With r²SCAN+D3(BJ)-ATM, we obtain for Cs2TaOF5 in I4mm (remark: doubtful) a hole mass (harmonic mean over directions) of 3.558 m_e.

With GGA-PBEsol, we obtain for ZnBe$_5$ in F$\bar{4}$3m a phonon-limited resistivity at 300 K of 11.6 μΩ cm.

With r²SCAN, we obtain for CdZn$_2$MgCa in I$\bar{4}$m2 a volume of 21.7 Å³/atom.

With GGA-PBEsol, we obtain for TiCoPtGa in I-4m2 (at 4 GPa) a calculated band gap of 0.00 eV.

Calculations on ordered Ta$_{0.75}$Nb$_{0.25}$Ru in Imm2 with r²SCAN yield a formation energy of -0.35 eV/atom.

Calculations on BC8 Si (under biaxial strain of +1.5% in the (110) plane, other dimensions fixed) with r²SCAN (remark: doubtful: differences from other cells or methods may come from unequal k-meshes, smearings or other settings) yield a lowest optical phonon at the zone centre (negative if imaginary) of 175.7 cm⁻¹.

Calculations on CaTlO6I in P312 with PBEsol+D3 yield a volume of 14.3 Å³/atom.

With r²SCAN, we obtain for Ga$_2$AlMo$_3$Sb$_3$ in Fmm2 (-2.4% biaxial strain parallel to (100)) a density of states within about 0.2 eV of the Fermi level of 0.096 states/eV per atom, an energy relative to the unstrained cell of 25.16 meV/atom and a mean in-plane stress, positive in tension of -10.43 GPa.

Calculations on Al$_2$Cd$_3$Se$_6$ in R3 with GGA-PBEsol yield a bulk modulus of 35 GPa.

Calculations on RuAg$_2$Br$_6$ in Fm$\bar{3}$m with SevenNet-l3i5 (machine-learned potential) (remark: not the ground state) yield a lowest optical phonon at the zone centre (negative if imaginary) of -75.23 cm⁻¹.

Calculations on BaCdTe2 in I-4m2 with WC yield a hole mass (harmonic mean over directions) of 0.220 m_e.

Calculations on InAl$_5$Ga$_2$N$_8$ in Pm with r²SCAN yield a formation energy of -1.17 eV/atom.

Calculations on tetragonal YC2 in I4/mmm (+2% uniaxial strain along [110]) with r²SCAN yield a mean transverse strain of -0.246 %.

With r²SCAN, we obtain for InAcSe$_2$ in P2$_1$/m a mean electron effective mass of 0.54 m_e.

With rev-vdW-DF2, we obtain for B82-AlZr$_2$ (remark: without LO-TO splitting) a highest zone-center phonon frequency of 297 cm-1.

With r²SCAN, we obtain for TiF in R-3m (+2% biaxial strain in the (0001) plane, other dimensions held) (remark: doubtful: the average over energy may be far from the value at the Fermi level itself, and can even change the other way) a density of states within about 0.2 eV of the Fermi level of 0.397 states/eV per atom and a mean Fermi velocity of 1.165 10⁵ m/s.

Calculations on Li2NbBiO6 in R-3 with GGA-PBEsol yield a lowest optical phonon at the zone centre (negative if imaginary) of 124.1 cm⁻¹, a mean electronic relative permittivity of 6.538, a mean lattice thermal conductivity at 300 K of 4.948 W/(m K), a lattice thermal conductivity across the c axis at 300 K of 4.765 W/(m K), a lattice thermal conductivity along the c axis at 300 K of 5.314 W/(m K) and a mean lattice thermal conductivity at 300 K with a single isotope of each element of 4.954 W/(m K).

Calculations on ZnMg$_4$S$_2$Te$_2$Se in Cm with GGA-PBEsol yield a mean electronic relative permittivity of 5.450 and a long-wavelength refractive index (mean over directions) of 2.335.

Calculations on SrBaPH in P6$_3$mc with r²SCAN yield a static dielectric constant of 13.0.

With HSE12+SOC, we obtain for ZnNiPtHf in F$\bar{4}$3m (+2% biaxial strain parallel to (111)) a density of states within about 0.2 eV of the Fermi level of 0.420 states/eV per atom, a mean Fermi velocity of 6.568 10⁵ m/s, an energy relative to the unstrained cell of 10.38 meV/atom and a mean in-plane stress, positive in tension of 5.426 GPa.

With PET-OMat-S (machine-learned potential), we obtain for Ga$_2$NiHf$_6$ in P$\bar{6}$2m a formation energy of -0.38 eV/atom.

Calculations on VHfB$_2$ in Amm2 with rSCAN yield a density of states within about 0.2 eV of the Fermi level of 0.408 states/eV per atom and a mean Fermi velocity of 4.130 10⁵ m/s.

With HSE06+D3, we obtain for TlCl2Br in Cm a lowest optical phonon at the zone centre (negative if imaginary) of 35.97 cm⁻¹.

Calculations on SrAg2SiS3Se in P1 with PET-MAD-S 1.6 (machine-learned potential) (remark: without LO-TO splitting) yield a highest zone-center phonon frequency of 504 cm-1.